DFT results

compound & symmetry & system & functional & energy of substitution [eV] \\
\hline
LiPtGa$_{2}$ & Fm-3m, #225 & point defect Sn$_\text{Ga}$, substitution level 1/16 & DFT-PBEsol & 0.57 \\